DFT results

| Formula | Case | Theory | Remark | Result |
|---|---|---|---|---|
| N_O in the TiN(001)/m-HfO2(010)/TiN(001) stack | 10.0 Å from the electrode's outer plane at interface 1, in the monoclinic HfO2, at a site bonded to 3 Hf, 9.4×10¹³ per cm² | HSE06 hybrid DFT | one site in one model; not checked against measurements | formation energy at the metal gate Fermi level, chemical potentials from N2 and O2 molecules 3.15 eV |
| interstitial Cl in a metal/insulator/metal stack of amorphous Al2O3 between Mo(110) electrodes, with 6.2 more O per nm² | 2.2 Å from the electrode's outer plane at interface 1, 8.9×10¹³ per cm² | r2SCAN meta-GGA | one site in one model; includes another atom's leaving its site; not checked against measurements | formation energy at the metal gate Fermi level, chemical potential from Cl2 molecules -1.34 eV |
| O vacancy in a stack of amorphous HfO2 and amorphous SiO2 between TiN(001) electrodes with 1.7 more O per nm² | 2.1 Å from the electrode's outer plane at interface 1 (with the amorphous HfO2), at a site bonded to 2 Hf + 1 Ti, 8.6×10¹³ per cm² | LAK | one site in one model; the defect moves or rebonds away from this site; not checked against measurements | formation energy at the metal gate Fermi level, chemical potential from O2 molecules 6.24 eV; energy to transfer this site's O into an inner interstitial site of the electrode (negative if energetically favourable) 7.97 eV; gettering energy of this site's O at pre-existing N vacancies in the electrode (negative = favorable) 1.75 eV; ΔE(O: this site → nearer interface), negative if favorable 1.23 eV |
| La on Zr's site in a stack of monoclinic ZrO2(010) between TiN(001) electrodes with 5.5 more O per nm² | 8.5 Å from the electrode's outer plane at interface 1, in the monoclinic ZrO2, at a site bonded to 7 O, 9.2×10¹³ per cm² | HSE06 hybrid DFT | one site in one model; a hybrid's energy for a metal is a doubtful reference; not checked against measurements | energy of formation with respect to double hexagonal close-packed lanthanum and hexagonal close-packed zirconium, with the Fermi level set by the electrode 1.21 eV |
| interstitial H in a stack of monoclinic HfO2(010) between Mo(110) electrodes with 5.6 more O per nm² | 10.4 Å from the electrode's outer plane at interface 2, in the monoclinic HfO2, 9.4×10¹³ per cm² | r2SCAN meta-GGA | one site in one model; only one void was searched; not checked against measurements | formation energy at the metal gate Fermi level, chemical potential from H2 molecules 1.38 eV |
| O vacancy in an orthorhombic-phase Hf0.5Zr0.5O2 stack with TiN(111) top and bottom electrodes and an additional 5.6 O atoms/nm² | 4.1 Å from the electrode's outer plane at interface 1, in the orthorhombic Hf0.5Zr0.5O2, at a site bonded to 2 Hf + 2 Zr, 6.3×10¹³ per cm² | r2SCAN meta-GGA | one site in one model; not checked against measurements | formation energy at the metal gate Fermi level, chemical potential from O2 molecules 6.12 eV; energy to transfer this site's O into an inner interstitial site of the electrode (negative if energetically favourable) 7.25 eV; gettering energy of this site's O at pre-existing N vacancies in the electrode (negative = favorable) 1.19 eV; ΔE(O: this site → nearer interface), negative if favorable 1.50 eV |
| interstitial oxygen in a stack of amorphous Al2O3 sandwiched between TaN(001) electrodes with 4.8 more O atoms per nm² | 1.7 Å from the electrode's outer plane at interface 1, 8.0×10¹³ per cm² | r2SCAN meta-GGA | one site in one model; not checked against measurements | formation energy at the metal gate Fermi level, chemical potential from O2 molecules -2.90 eV |
| Si substituting for Hf in a stack of amorphous HfO2 sandwiched between TaN(001) electrodes, with 4.8 nm⁻² of excess O | 3.0 Å from the electrode's outer plane at interface 1, at a site bonded to 1 N + 6 O, 8.0×10¹³ per cm² | r2SCAN meta-GGA | one site in one model; includes a wider rearrangement of the stack; not checked against measurements | formation energy with the Fermi level aligned to that of the electrode, using Si and hcp Hf as reference states 3.31 eV |
| interstitial O atom in a stack of amorphous HfO2 between two W(110) electrodes, with 6.2 excess O atoms per nm² | 3.4 Å inside the electrode from interface 1, 8.8×10¹³ per cm² | r2SCAN meta-GGA | one site in one model; includes a wider rearrangement of the stack; not checked against measurements | formation energy at the metal gate Fermi level, chemical potential from O2 molecules 0.08 eV |
| interstitial H in a metal/insulator/metal stack of amorphous SiO2 between Ru(0001) electrodes, with 1.1 more O per nm² | 1.1 Å from the electrode's outer plane at interface 1, 10.5×10¹³ per cm² | LAK | one site in one model; only one void was searched; not checked against measurements | formation energy at the metal gate Fermi level, chemical potential from H2 molecules -0.70 eV |
| interstitial H in a stack of amorphous HfO2 between Ti3AlC(001) electrodes | 0.9 Å from the electrode's outer plane at interface 1, 7.2×10¹³ per cm² | HSE06 hybrid DFT | one site in one model; run without spin; not checked against measurements | formation energy at the metal gate Fermi level, chemical potential from H2 molecules -0.32 eV |
| O interstitial in an Pt(111)-electroded amorphous HfO2 stack | 9.3 Å from the electrode's outer plane at interface 2, in the amorphous HfO2, 9.9×10¹³ per cm² | HSE06 hybrid DFT | one site in one model; the defect moves or rebonds away from this site; includes another atom's leaving its site; includes a wider rearrangement of the stack; run without spin; only one void was searched; not checked against measurements | formation energy at the metal gate Fermi level, chemical potential from O2 molecules -0.49 eV |